First-principles data

Compound; Space group; Functional; Mean Co 2p3/2 binding energy with a core hole [eV]; Range of the Co 2p3/2 binding energies over the sites [eV]
VFeCo4Ga2; No. 166; r2SCAN, with a core hole; 778.48; 0.06